First-principles data

When the band of the bend of GeH bonded to three Si (2 modes per cell) at the reacting site after the step PH3(g) → PH2* + H* (at the two atoms of one dimer (bare Si and bare Ge)) on clean Si(001)-2×1 (2.4 nm² cell) is calculated with r2SCAN+rVV10 (remark: the product may have lower forms), the harmonic wavenumber (intensity-weighted mean) is 571 cm-1 and the harmonic wavenumber with D in place of H is 406 cm-1.
When P on C's site next to interstitial C in 4H-SiC in P63mc (4H polytype, charge +1, C1 symmetry, local vibrational mode: the highest of 2, mainly a stretch of C-C) is calculated with PBEsol at r2SCAN's lattice, the harmonic wavenumber is 1185 cm-1.
We ran DFT-r2SCAN on the (C<sub>Si</sub> + Vac<sub>Si</sub>) complex in low quartz (silicon dioxide) (charge -4, C1 symmetry, local vibrational mode: the highest of 2, mainly a stretch of O-C) (remark: its lab check passed, but had no case like this; the structure may be metastable in r2SCAN) and found that its harmonic wavenumber is 1774 cm-1, its harmonic wavenumber (¹³C in place of ¹²C at the defect's C) is 1729 cm-1 and its harmonic wavenumber (¹⁸O in place of ¹⁶O at an O 1.20 Å from the defect's C) is 1740 cm-1.
We ran rev-vdW-DF2 on the band of the N-H stretch of hydrogen-bonded NH2 bonded to two Si (the higher in wavenumber of 2 such; one mode per cell) at the reacting site before the step N-MoF5* + NH3 → N-MoF4(NH2)* + HF (earlier: MoF6 binds at N-H and loses F as HF; one surface proton had also moved) on β-Si3N4(0001) with 6.0 NH2 and 6.0 NH per nm² (1.5 nm² cell) (remark: such values missed their lab check in r2SCAN+rVV10) and found that its harmonic wavenumber is 2880 cm-1.
When the band of the bend of GeH bonded to three Ge (2 modes per cell) at the reacting site before the step Ge-H* + HfCl4 → Ge-Cl* + HfHCl3 on Ge(100)-(2×1) with the dangling bond of each dimer atom saturated by H (1.3 nm² per periodic cell) is calculated with r2SCAN+rVV10, the harmonic wavenumber (intensity-weighted mean) is 555 cm-1 and the harmonic wavenumber with D in place of H is 396 cm-1.
We ran r2SCAN+rVV10 on the band of the antisymmetric deformation of SiH3 bonded to Si (2 modes per cell) at the reacting site after the step SiH4(g) → SiH3* + H* (at the two atoms of one dimer (bare Si and bare Si)) on clean Si0.5Ge0.5(001)-2×1 (2.5 nm² per periodic cell) (remark: the product may have lower forms) and found that its harmonic wavenumber (intensity-weighted mean) is 934 cm-1 and its harmonic wavenumber with D in place of H is 670 cm-1.
We ran PBEsol at r2SCAN's lattice on N on O's site next to a vacancy of O in InGaZnO4 in P2/m (Ga and Zn ordered in rows, charge -1, C1 symmetry, local vibrational mode: the only one, mainly a stretch of Ga-N) (remark: its lab check passed, but had no case like this) and found that its harmonic wavenumber is 733 cm-1.
We ran rev-vdW-DF2 on the band of the antisymmetric deformation of CH3 bonded to Si (6 modes per cell) at the reacting site after the step O-H* + SiMe3(NMe2) → O-SiMe3* + HNMe2 on amorphous Al2O3 with 7.2 OH per nm² (1.1 nm² cell) (remark: such values missed their lab check in r2SCAN+rVV10; one small patch, and a learned potential made the glass; the product may have lower forms) and found that its harmonic wavenumber (intensity-weighted mean) is 1411 cm-1.
We ran r2SCAN+rVV10 on the band of the bend of OH bonded to two Hf (the 2nd highest in wavenumber of 4 such; one mode per cell) at the reacting site after the step O-H* + SiMe3(NMe2) → O-SiMe3* + HNMe2 on hydroxylated monoclinic HfO<sub>2</sub>(-111) with terminal and bridging OH densities of 2.3 and 2.3 nm⁻² respectively (1.3 nm² per periodic cell) (remark: such values missed their lab check in r2SCAN+rVV10; the product may have lower forms) and found that its harmonic wavenumber is 861 cm-1 and its harmonic wavenumber with D in place of H is 624 cm-1.
When the (F<sub>O</sub> + Si<sub>Hf</sub>) complex in hafnon (hafnium orthosilicate) (charge -1, C1 symmetry, local vibrational mode: the only one, mainly a stretch of Si-F, in a phonon gap) is calculated with DFT-r2SCAN (remark: its lab check passed, but had no case like this), the harmonic wavenumber is 831 cm-1 and the harmonic wavenumber (³⁰Si in place of ²⁸Si at a Si 1.61 Å from the defect's F) is 821 cm-1.
When gaseous SnBr2I (name: dibromoiodotin) is calculated with ωB97X-D3(BJ), the harmonic wavenumber (mode 1 of 6 in ascending order) is 55 cm-1, the harmonic wavenumber (mode 2 of 6 in ascending order) is 63 cm-1, the harmonic wavenumber (mode 3 of 6 in ascending order) is 83 cm-1, the harmonic wavenumber (mode 4 of 6 in ascending order) is 209 cm-1, the harmonic wavenumber (mode 5 of 6 in ascending order) is 264 cm-1 and the harmonic wavenumber (mode 6 of 6 in ascending order) is 276 cm-1.
We ran DFT-PBEsol on the band of the antisymmetric Ru-N stretch of NH bonded to N and two Ru (mixed with the skeletal bend at NH bonded to N and two Ru; one mode per cell) at the reacting site after the step N2H4 → NHNH2* + H* (N2H4 dissociates at a bond to H) on bare Ru(0001) (1.0 nm² cell) (remark: such values missed their lab check in r2SCAN+rVV10; the product may have lower forms) and found that its harmonic wavenumber is 363 cm-1.
We ran DFT-r2SCAN on the (Be<sub>Ga</sub> + H<sub>i</sub>) complex in beta-gallia in C2/m (charge +1, at a 4-fold site of Ga, C1 symmetry, local vibrational mode: the highest of 3, mainly a stretch of O-H) (remark: a nearby empty level may soften the modes too much) and found that its harmonic wavenumber is 3649 cm-1, its harmonic wavenumber (D in place of the defect's H) is 2653 cm-1 and its harmonic wavenumber (¹⁸O in place of ¹⁶O at an O 0.97 Å from the defect's H) is 3638 cm-1.
We ran DFT-PBEsol on the band of the N-H stretch of NH bonded to three Al (one mode per cell) at the reacting site after the step N2H4(g) → N2H3* + H* (at two bonded surface atoms (bare Al and bare N)) on clean AlN(10-10) (1.2 nm² cell) (remark: the product may have lower forms) and found that its harmonic wavenumber is 3348 cm-1.
We ran ωB97X-D3(BJ) on gaseous MgF(OH)⁺ (doublet, cation of: fluoro(hydroxo)magnesium) and found that its harmonic wavenumber (mode 1 of 6 in ascending order) is 70 cm-1, its harmonic wavenumber (mode 2 of 6 in ascending order) is 75 cm-1, its harmonic wavenumber (mode 3 of 6 in ascending order) is 337 cm-1, its harmonic wavenumber (mode 4 of 6 in ascending order) is 396 cm-1, its harmonic wavenumber (mode 5 of 6 in ascending order) is 827 cm-1 and its harmonic wavenumber (mode 6 of 6 in ascending order) is 3646 cm-1.
We ran DFT-r2SCAN on the (B<sub>Ga</sub> + F<sub>N</sub>) complex in wurtzite gallium(III) nitride in P6<sub>3</sub>mc (charge 0, C3v symmetry, local vibrational mode: the highest of 5) and found that its harmonic wavenumber is 925 cm-1 and its harmonic wavenumber (¹⁰B in place of ¹¹B at the defect's B) is 961 cm-1.